Calculated properties

Compound; Space group; Functional; Result
Ni5Zn2Ga; I4/mmm, tetragonal; r²SCAN; "elastic constant (C11) 274 GPa; elastic constant (C12) 108 GPa; elastic constant (C13) 175 GPa; elastic constant (C33) 210 GPa; elastic constant (C44) 127 GPa; elastic constant (C66) 74.5 GPa"
C16H13N3S; P-1; r²SCAN+rVV10; "elastic constant (C44) 3.5 GPa; elastic constant (C55) 6.0 GPa; elastic constant (C66) 9.9 GPa; elastic constant (C14) -1.0 GPa; elastic constant (C15) 0.6 GPa; elastic constant (C16) 11.8 GPa"
LaRuSn; C2/m, monoclinic; r²SCAN; "elastic constant (C11) 108 GPa; elastic constant (C12) 50.0 GPa; elastic constant (C13) 48.2 GPa; elastic constant (C22) 150 GPa; elastic constant (C23) 50.5 GPa; elastic constant (C33) 138 GPa"
Sr4RhTaO8; Cmmm, orthorhombic; r²SCAN; "elastic constant (C11) 239 GPa; elastic constant (C12) 71.8 GPa; elastic constant (C13) 126 GPa; elastic constant (C22) 262 GPa; elastic constant (C23) 71.4 GPa; elastic constant (C33) 238 GPa"
Ta7Nb2Pd; P-1, triclinic; r²SCAN; "elastic constant (C11) 264 GPa; elastic constant (C12) 158 GPa; elastic constant (C13) 151 GPa; elastic constant (C22) 275 GPa; elastic constant (C23) 164 GPa; elastic constant (C33) 287 GPa"
padmaite (BiPdSe); -; r²SCAN; "elastic constant (C11) 136 GPa; elastic constant (C12) 61.8 GPa; elastic constant (C44) 27.0 GPa"
NaMg(SO4)F·2H2O; P21/m, monoclinic; r²SCAN; "elastic constant (C44) 24.0 GPa; elastic constant (C55) 23.6 GPa; elastic constant (C66) 29.5 GPa; elastic constant (C15) -11.7 GPa; elastic constant (C25) -9.2 GPa; elastic constant (C35) -10.0 GPa"
spiroffite (Mn2Te3O8); -; r²SCAN+U; "elastic constant (C44) 19.3 GPa; elastic constant (C55) 34.0 GPa; elastic constant (C66) 17.0 GPa; elastic constant (C15) 0.0 GPa; elastic constant (C25) 8.1 GPa; elastic constant (C35) -10.0 GPa"